Simulation summary

At the HSE06 level, MgCuGa (space group P6̄2m) shows a lowest optical phonon at the zone centre (negative if imaginary) of 82.35 cm⁻¹.

At the AM05 level, TiCoGe₂Si₂ (space group R3m) shows a formation energy of -0.37 eV/atom.

At the GGA-PBEsol level, Al₃As₂Sb (space group Imm2) (+3% biaxial strain in the (010) plane) shows a lowest optical phonon at the zone centre (negative if imaginary) of 74.66 cm⁻¹, a mean lattice thermal conductivity at 300 K of 32.32 W/(m K) and a mean lattice thermal conductivity at 300 K with a single isotope of each element of 32.83 W/(m K).

At the PET-OMAD-S (machine-learned potential) level, Ge₂Si (space group I4̄m2) (+1.5% shear strain between [001] and [110]) shows an energy relative to the unstrained cell of 0.867 meV/atom and a shear stress of 0.831 GPa.